LaPdSbH in P3m1 was studied in r²SCAN, where its PDOS(E<sub>F</sub>) of lanthanum 5d orbitals per eV per atom of La equals 0.25, its PDOS(E<sub>F</sub>) of lanthanum 4f orbitals per eV per atom of La equals 0.055, its PDOS(E<sub>F</sub>) of palladium 4d orbitals per eV per atom of Pd equals 0.21, its PDOS(E<sub>F</sub>) of antimony 5s orbitals per eV per atom of Sb equals 0.002, its PDOS(E<sub>F</sub>) of antimony 5p orbitals per eV per atom of Sb equals 0.21 and its PDOS(E<sub>F</sub>) of hydrogen 1s orbitals per eV per atom of H equals 0.071.
Ta<sub>2</sub>CSeS in P3m1 was studied in r2SCAN+rVV10, where its abs. cross section per particle volume (small sphere in water, 400–700 nm) equals 15 μm²/μm³ and its abs. cross section per particle volume (small sphere in water, 700–1350 nm) equals 6.9 μm²/μm³.